First-principles data

formula; space group; case; functional; remark; result
V_O near the a-HfO₂/1L-WSe₂ interface; -; in a-HfO₂, 6.3 Å from interface 2, site bonded to 3 Hf, EF at the monolayer WSe₂ VBM, referenced to molecular O₂; HISS; "one site in one model; the defect moves or rebonds away from this site; not converged with the cell's size; a lower structure may be missing; not checked against measurements"; formation energy of the +2 charge state 1.38 eV
V_O defect in the interface region of HfO₂ on Si(001); -; 4.2 Å inside the a-HfO₂ layer, measured from interface 2 at the lower Si (001) face, site with 3 Hf neighbours; HSE06; "one site in one model; the defect moves or rebonds away from this site"; "net magnetic moment (spin only) in charge state +2 0.00 μ_B; minimum Hf–Hf distance across the vacancy (q = +2) 3.25 Å"
electron-impact ion-pair formation from gas-phase WF₅Cl giving WF₅⁺ and Cl⁻; -; -; r²SCAN-D4//ωB97X-D3(BJ); not checked against measurements; 0 K thermochemical threshold energy 8.80 eV
rearranged configuration of a-Al₂O₃ with surface OH after HCl adsorption at 1.8 molecules/nm²; -; surface unit cell of 1.11 nm²; r²SCAN+rVV10; "a rebuilt layer, which a real surface needn't reach; from a provisional projection; one patch of a glass that a learned potential made"; "mean ICOHP per H-O bond, added H with 1 O neighbors -9.41 eV; ICOBI_avg (H–O) for added H with 1 H–O bonds 0.77"
a-InGaZnO (In:Ga:Zn = 1:1:4); -; "Zn atom (bonded to 4 O; 3.87 Å from the defect) at an O vacancy holding two H (charge 0; as two H on metals; the missing O was bonded to 4 Zn; nearest metals Zn at 1.9 Å, Zn at 2.0 Å, Zn at 2.1 Å, Zn at 2.1 Å and Zn at 3.7 Å)"; r2SCAN; "not checked against measurements; a learned potential made the glass; includes a lasting rearrangement of the glass; with the core hole its sign may differ"; "initial-state chemical shift of the Zn 1s binding energy from its mean in the defect-free film -0.03 eV; initial-state zinc 1s core-electron binding energy minus that of the same atom without the defect 0.10 eV"
c-In₂O₃; -; Cu incorporated on the In sublattice, charge 0, spin 1, on the In site with 6 O at a mean 2.18 Å, about S6 symmetry, nucleus: O with 4 In at 2.14 to 2.21 Å, 4.52 Å from the atom with the most spin, mean of 6 alike; HSE06; -; "smallest-magnitude principal value of the ¹⁷O hyperfine tensor 0.14 MHz; intermediate-magnitude principal value of the ¹⁷O hyperfine tensor 0.25 MHz; largest-magnitude principal value of the ¹⁷O hyperfine tensor -2.04 MHz; core-polarisation term of the isotropic ¹⁷O HFCC 0.56 MHz"
gaseous GeCp; -; name: (cyclopentadienyl)germanium; ωB97M-V//ωB97X-D3(BJ); not checked against measurements; adiabatic electron affinity (rearranged anion) 0.59 eV
bilayer of WSSe (Se-W-S from the bottom) on MoSSe (Se-Mo-S from the bottom) sliding from AbA BcB to AbA CaC stacking; -; site letters run upward, cations lowercase and anions uppercase, layers constrained to equal in-plane lattice constants; HSE06-D3(BJ) on r²SCAN+rVV10 geometries; not checked against measurements; "change in the electrostatic potential discontinuity, top-side minus bottom-side vacuum 99.5 mV; 2D switchable OOP polarization (half the absolute change in dipole moment per area) 0.440 pC/m"
a free-standing (001) film of 12 cation layers cut from monoclinic (P21/c) ZrO2; -; bare; r²SCAN on r²SCAN+rVV10 geometries; not checked against measurements; "specific surface energy (mean of both faces) 1.58 J/m^2; relative energy with the bulk monoclinic (P21/c) phase set to zero 221.3 meV per cation; magnitude of the vacuum-level step across the film 0.00 eV"
gaseous IrOBr4; -; name: tetrabromooxoiridium; binary-encounter-Bethe (BEB) theory on Hartree-Fock orbitals with an ωB97M-V threshold; "not checked against measurements; its ionization threshold is unsure; Hartree-Fock's electronic state may differ from DFT's"; "10 eV total electron ionisation (EI) cross-section 0.0149 Å²; 12 eV total electron ionisation (EI) cross-section 0.866 Å²; 15 eV total electron ionisation (EI) cross-section 3.61 Å²; 20 eV total electron ionisation (EI) cross-section 8.48 Å²; 30 eV total electron ionisation (EI) cross-section 14.8 Å²; 50 eV total electron ionisation (EI) cross-section 19.7 Å²"
bare Si(100) in the p(2×2) buckled-dimer reconstruction; -; "Cl atom (bonded to P; one of 3 alike) of intact adsorbed PCl3, surface coverage 0.85 nm⁻²"; HSE06 ΔSCF on r²SCAN+rVV10 geometries; "not checked against measurements; at best metastable, as a reacted form is lower; less sure, as electrons probably drifted into a level that the hole pulls down"; Cl 2p3/2 core-level shift with respect to P-bound Cl in gaseous PCl₃ -1.07 eV
intermediate of the gas-phase silylation Ir(acac)(CO)2 + Si2H6 → Ir(SiH3)(CO)2 + SiH3OC(CH3)(CHC(CH3)(O)); -; "singlet, whose only reacting bonds are the old Ir-O and the new Ir-Si; acac: acetylacetonate"; ωB97X-D3(BJ); -; "entropy with respect to the infinitely separated reactants (298 K, 1 bar) -153.0 J/(mol K); Ir···Si separation in the additional bonding contact between the reactants 2.36 Å; Mayer bond order (MBO) of the additional Ir–Si bond linking the reactants 0.88; Hirshfeld group charge Q of the atoms originating from the first reactant 0.17 e"
clean copper (111) surface; -; ordered monolayer of the carboxylic acid C7HF5O2 (R-COOH → RCOO* + ½ H2, R = pentafluorophenyl), 3.04 molecules per square nanometre, with 1 in the computational cell; optB88-vdW on rev-vdW-DF2 geometries; "this kind of calculation missed its lab check; such changes were mostly too negative; noisy by about 0.05 eV"; overlayer-induced change in work function ΔW 0.10 eV
the first transition state in the aqueous cleavage of the B-O bond of B(OH)2-OSi(OH)3 (a cluster model of borosilicate glass) by water (helped by HF); -; "3 further explicit waters, etchant at 1 mol/L, associative path; at this point: B-O forms"; B3LYP-D4/C-PCM; -; "interatomic distance r(B-O) for the bond to the departing group 1.399 Å; imaginary-mode frequency νi (magnitude) 227 cm^-1; forming B–O bond distance 1.948 Å; attack angle relative to the bond to the leaving group 99 degrees"
reaction Ir(acac)* + O* → Ir(CH3C(O)CC(CH3)O)* + OH* on Ir(211); -; acac: acetylacetonate; harmonic transition-state theory on rev-vdW-DF2; this method missed its lab check on barriers; "log10 of the forward rate coefficient in s⁻¹ per surface site at 200 °C, for unit coverages of the reactants -2.7; log10 of the forward rate coefficient in s⁻¹ per surface site at 300 °C, for unit coverages of the reactants 0.1; log10 of the forward rate coefficient in s⁻¹ per surface site at 400 °C, for unit coverages of the reactants 2.1; log10 of the reverse rate constant in s⁻¹ at 300 °C, per site at unit coverages -0.7"
PtSi; Pnma; Cu on Pt's site; r2SCAN; "not checked against measurements; the crystal distorts easily, so it may depend on the cell"; "formation energy relative to the most stable Cu site in the extreme Pt-rich limit, where a native defect has zero formation energy 0.86 eV; formation energy relative to the most stable Cu site in the extreme Si-rich limit, where a native defect has zero formation energy 0.00 eV; ΔEf relative to the most stable Cu site (midpoint chemical potentials) 0.30 eV"